Computed values

Crystal & Symmetry & Case & Method & Remark & Result \\
\hline
Cd$_{4}$ZnSe$_{3}$STe & No. 5 & C2 atomic arrangement with 40% mixed pairs & HSE06 & - & ρ 5.382 g/cm³; average nearest-neighbor distance 2.590 Å; a 6.075 Å; b-axis length 30.50 Å; unit-cell parameter c 6.071 Å; β angle of the conventional unit cell 90.02 ° \\
MnNi$_{2}$ & No. 71 & - & PBEsol & not the ground state & ρ 9.082 g/cm³; average nearest-neighbor distance 2.453 Å; a 2.459 Å; b-axis length 3.455 Å; unit-cell parameter c 7.417 Å; average of the 12 shortest interatomic distances from the Mn site 2.458 Å \\
C$_{2}$CuN$_{2}$Se$_{2}$ & No. 12 & at 0.5 GPa & HSE03 & doubtful & maximum atom-resolved spin moment 0.374 Bohr magnetons \\
PtNi$_{2}$Cu$_{2}$Al$_{5}$ & No. 99 & - & PET-OMat-S (machine-learned potential) & - & elastic constant C$_{44}$ 86.54 GPa; Poisson's ratio (Hill) 0.384; longitudinal wave speed c$_{L}$ in a polycrystal 5.096 km s⁻¹; speed of sound (shear waves, polycrystal) 2.211 km s⁻¹; Debye characteristic temperature from elastic data 315.8 K \\